r²SCAN predicts that ScGaAl₂N₄ in Cmmm (remark: without LO-TO splitting) has a highest zone-center phonon frequency of 763 cm-1.